DFT results

Within r2SCAN+U+rVV10, Na3Ni2TaO6 (C2/m) is found to have an electrons' least distance to the next band, among the states near their edge of 0.06 eV, an electron mass in the lightest direction of 2.10 mₑ, an electron mass in the heaviest direction of 16.78 mₑ, a distance from the electrons' edge to the other spin's of 0.17 eV, an electrons' distance to the next band at their edge of 0.25 eV and a holes' least distance to the next band, among the states near their edge of 0.08 eV.
BiRhTi4Sn14O40 (P1) was studied in r2SCANh, where its theoretical band gap equals 1.70 eV.
PbFe7(SO4)8(OH)7·H2O (P1) was studied in r2SCAN+U+rVV10, where its volume equals 10.7 Å³ per atom.
NaBiSe2 (R-3m) was studied in G0W0@r2SCAN (with r2SCAN's spin-orbit coupling added), where its theoretical least direct gap by G0W0 with spin-orbit coupling equals 1.38 eV and its theoretical excess of the least direct gap over the band gap by G0W0 with spin-orbit coupling equals 0.08 eV.
Ag8Ru8O27 (P1) was studied in r2SCAN meta-GGA (remark: the magnetic order is undecided), where its largest atomic moment equals 1.05 μB, its magnetisation equals 0.09 T and its size of the spin polarisation at Fermi level equals 21 %.
Sc4WC4Te (R-3m) was studied in r2SCAN meta-GGA, where its formation energy equals -0.63 eV per atom.
Mg4Ag3Tl (P4/mmm) was studied in r2SCAN meta-GGA, where its shear modulus equals 21 GPa and its Young's modulus equals 55 GPa.
Within r2SCAN+rVV10, rhombohedral Sb2Te3 is found to have an exfoliation energy of 20.4 meV/Å².
Within r2SCAN+rVV10, HgIn14Se14 (R3) is found to have a bulk modulus of 21 GPa.
Within r2SCAN+rVV10, InHf2GeTe2 (P-3m1) is found to have an elongation of the equilibrium shape of 1, a flatness of the equilibrium shape of 2.4, a share of the equilibrium shape on its main form of face of 49 %, a mean surface energy of the equilibrium shape of 0.50 J/m², a formation energy of a 5 nm particle of -0.561 eV per atom and a sphericity of the equilibrium shape of 0.79.
Within the study of a defect in DD-RSH-CAM (with r2SCAN's lattice and size correction), an As monovacancy (V_As) in NaMgAs (P4/nmm) is found to have a defect's deepest level by DD-RSH-CAM, from the nearer band edge of 0.62 eV.
GdLuFe15Si15O48 (P1) was studied in r2SCAN+U, where its density equals 4.33 g/cm³.
Nb2AsSe2 (P63/mmc) was studied in r2SCAN meta-GGA, where its volume equals 20.5 Å³ per atom.
the CoNi4Cu11 (0001) surface (R-3m) was studied in RPBE, where its adsorption energy of H by RPBE equals -0.08 eV, its adsorption energy of S by RPBE equals -0.87 eV and its adsorption energy of H less that of S by RPBE equals 0.78 eV.
Within HSE06 hybrid DFT, Ni7O8 (Cmmm) is found to have a largest atomic moment of 1.68 μB, a magnetisation of 0.00 T and a lead of parallel spins over the best other order of -86 meV per magnetic atom.
SrNdAlGeO6 (P4/n) was studied in HSE06 hybrid DFT (remark: 4f levels left out), where its theoretical least direct gap equals 5.40 eV and its theoretical band gap with spin-orbit coupling equals 5.39 eV.